Simulation summary

Formula & Symmetry & System & Theory & κL ∥ a (within one 100 nm grain) [W/m·K] & Lattice thermal conductivity κL of an individual 100 nm crystallite along the b axis [W/m·K] & Phonon thermal conductivity in the c direction inside one 100 nm grain [W/m·K] \\
\hline
monoclinic SrMgGe2O6 & C2/c & temp. 600 K & r2SCAN & 2.3 & 2.1 & 2.6 \\